Calculated properties

FeCoNi (010) (Imm2, No. 44), film 3.5 angstroms in thickness / MACE-MPA-0 (machine-learned potential) / E_surf 2.2 J/m^2
MgZnO2 (Pmn21), (100) surface, 6.6 Å film / PBE / ionization potential (IP) 5.8 eV